## gallium nitride (GaN), Ti(i), charge +2, spin 1, about C3v symmetry, nucleus: Ga with 4 N at 1.93 to 2.00 Å, 3.94 Å from the atom with the most spin, mean of 3 alike
DD-PBE0 on HSE06 geometries results
remark: the isotropic part lacks core polarization
Fermi contact term for ⁶⁹Ga: -2.03 MHz
anisotropic part (A∥ − a_iso)/2 of the ⁶⁹Ga hyperfine interaction: -0.26 MHz

## monoclinic gallium oxide, Si(Ga)–O(i) complex, charge 0, spin 1/2, on the Ga site with 4 O at a mean 1.84 Å, about C1 symmetry, nucleus: Ga with 6 O at 1.92 to 2.09 Å, 3.38 Å from the atom with the most spin
DD-PBE0 on HSE06 geometries results
remark: this charge is never the stable one; the isotropic part lacks core polarization
Fermi contact term for ⁶⁹Ga: -23.2 MHz
anisotropic part (A∥ − a_iso)/2 of the ⁶⁹Ga hyperfine interaction: 0.89 MHz